Computed values

Task: estimate the r2SCAN+rVV10 result for the band of the Si-H stretch of SiH bonded to three Si (one mode per cell) at the reacting site after the step Si-H* + HfI4 → Si-HfI3* + HI on Si(100)-(2×1)-H phase with all dimers doubly occupied as H–Si–Si–H (in-plane cell area of 1.2 nm²) (remark: the product may have lower forms).
Answer: mean length of the stretching bonds 1.489 Å and Cartesian force constant between the bond's two atoms (along the bond) 16.2 eV/Å²

Q: What does rev-vdW-DF2 give for the band of the O-H stretch of hydrogen-bonded OH bonded to Hf and Si (one mode per cell) at the reacting site before the step O-HfCl3* + N2H4 → O-HfCl2(NHNH2)* + HCl (earlier: HfCl4 binds at O-H and loses Cl as HCl) on low-cristobalite SiO2(101) (single-silanol coverage: 4.9 nm⁻²) (in-plane cell area of 1.6 nm²)?
A: The mean length of the stretching bonds is 0.990 Å.